First-principles data

Task: estimate the MEAM (force field) result for alpha-cobalt in P63/mmc, hexagonal ((0001) biaxial strain, ε = -0.8%).
Answer: strain energy per atom 1.678 meV per atom and average of the two in-plane principal stresses (tension taken as positive) -3.107 GPa

Q: What does DFT-PBEsol give for a sheet of BiScSeTe2 (+1.2% uniaxial strain along a shortest lattice vector)?
A: The strain energy per atom is 0.713 meV per atom and the 2D uniaxial stress σ (positive in tension) is 0.759 N/m.

Task: estimate the RPBE result for SnSiO4 in Cmmm (+2.4% biaxial strain in the (010) plane, other dimensions held).
Answer: strain energy per atom 22.30 meV per atom and average of the two in-plane principal stresses (tension taken as positive) 13.22 GPa

Task: estimate the DFT-PBEsol result for ScInB2O6 in R-3, rhombohedral (-2.4% [1-100] uniaxial strain).
Answer: strain energy per atom 4.510 meV per atom and stress along the uniaxial loading direction (positive for tension) -5.606 GPa

Task: estimate the PBE+D3(BJ) result for Al5As4Sb in I-4m2, tetragonal ((001) biaxial strain, ε = -1%).
Answer: strain energy per atom 1.583 meV per atom and average of the two in-plane principal stresses (tension taken as positive) -1.069 GPa

Q: What does DFT-PBEsol give for CuPt-ordered In2AsSb ((10-10) biaxial strain, ε = +1.5%)?
A: The strain energy per atom is 3.682 meV per atom and the average of the two in-plane principal stresses (tension taken as positive) is 1.255 GPa.

Task: estimate the MACE-MPA-0 (machine-learned potential) result for CrB-type yttrium monosilicide ((100) biaxial strain, ε = -1.2%).
Answer: strain energy per atom 3.133 meV per atom and average of the two in-plane principal stresses (tension taken as positive) -1.972 GPa

Task: estimate the PET-OMat-S+D3(BJ) (machine-learned potential) result for Sr2InTaO6 in C2/m (+1% biaxial strain in the (100) plane).
Answer: strain energy per atom 2.452 meV per atom and average of the two in-plane principal stresses (tension taken as positive) 2.852 GPa

Q: What does PET-OMAD-S (machine-learned potential) give for NaW7 in P-4m2 (+1.5% biaxial strain in the (110) plane)?
A: The strain energy per atom is 7.068 meV per atom and the average of the two in-plane principal stresses (tension taken as positive) is 4.632 GPa.

Q: What does PET-OMAD-S+D3(BJ) (machine-learned potential) give for CsBa2AsBr2 in P-6m2, hexagonal ((0001) biaxial strain, ε = +1.5%)?
A: The strain energy per atom is 2.814 meV per atom and the average of the two in-plane principal stresses (tension taken as positive) is 0.773 GPa.

Q: What does rigid-ion Morse (force field) give for ZrO2 (zirconia) in P42/nmc, tetragonal ((001) biaxial strain, ε = +1.2%) (remark: doubtful)?
A: The strain energy per atom is 7.216 meV per atom and the average of the two in-plane principal stresses (tension taken as positive) is 8.563 GPa.

Task: estimate the r²SCAN+rVV10 result for perovskite cesium calcium chloride (ε_biax = +3% in the (110) plane, all other strains zero).
Answer: strain energy per atom 11.10 meV per atom and average of the two in-plane principal stresses (tension taken as positive) 1.779 GPa

Q: What does PBE+D3(BJ) give for WMoTe4 in P21/m (+3.6% uniaxial strain along [100], other dimensions held)?
A: The strain energy per atom is 14.64 meV per atom and the stress along the uniaxial loading direction (positive for tension) is 5.181 GPa.

Q: What does DFT-r2SCAN give for TiCoCu2 in P4mm, tetragonal ((001) biaxial strain, ε = +1.5%) (remark: doubtful: it includes the strain energy of another functional's geometry)?
A: The strain energy per atom is 1.199 meV per atom.

Q: What does GFN1-xTB (tight binding) give for InAl3P2As2 in Pm (+0.8% biaxial strain in the (001) plane)?
A: The strain energy per atom is 1.059 meV per atom and the average of the two in-plane principal stresses (tension taken as positive) is 0.910 GPa.

Task: estimate the EAM (force field) result for PtCu3Al8 in C222 (-2% biaxial strain in the (100) plane).
Answer: strain energy per atom 3.875 meV per atom and average of the two in-plane principal stresses (tension taken as positive) -1.897 GPa

Q: What does CHGNet 0.3.0+D3(BJ) (machine-learned potential) give for Sc2AlN3 in P-3m1, trigonal (+1.6% [0001] uniaxial strain)?
A: The strain energy per atom is 2.371 meV per atom and the stress along the uniaxial loading direction (positive for tension) is 4.521 GPa.

Task: estimate the Stillinger-Weber (force field) result for Hg4Zn4S5Se3 in Cm (+3% uniaxial strain along [100], other dimensions held).
Answer: strain energy per atom 6.863 meV per atom and stress along the uniaxial loading direction (positive for tension) 3.112 GPa

Q: What does GFN1-xTB (tight binding) give for Ge3Si5 in Pmm2 (+2% biaxial strain in the (001) plane)?
A: The strain energy per atom is 6.478 meV per atom and the average of the two in-plane principal stresses (tension taken as positive) is 2.216 GPa.

Q: What does GFN1-xTB (tight binding) give for In3GaN4 in Pm, monoclinic ((001) biaxial strain, ε = -1%)?
A: The strain energy per atom is 1.527 meV per atom and the average of the two in-plane principal stresses (tension taken as positive) is -1.405 GPa.

Task: estimate the DFT-PBEsol result for In2Ga3As5 in R3m (+0.75% biaxial strain in the (0001) plane).
Answer: strain energy per atom 1.131 meV per atom and average of the two in-plane principal stresses (tension taken as positive) 0.961 GPa

Q: What does CHGNet 0.3.0 (machine-learned potential) give for Cu3Au-type TaIr3 (ε_biax = +2.25% in the (001) plane, all other strains zero)?
A: The strain energy per atom is 24.50 meV per atom and the average of the two in-plane principal stresses (tension taken as positive) is 11.67 GPa.

Task: estimate the Buckingham (force field) result for anatase (titanium dioxide) (ε_biax = +2% in the (001) plane, all other strains zero).
Answer: strain energy per atom 13.77 meV per atom and average of the two in-plane principal stresses (tension taken as positive) 9.145 GPa

Q: What does GFN1-xTB (tight binding) give for SiGe in P3m1, trigonal (-1% [1-100] uniaxial strain)?
A: The strain energy per atom is 0.803 meV per atom and the stress along the uniaxial loading direction (positive for tension) is -1.102 GPa.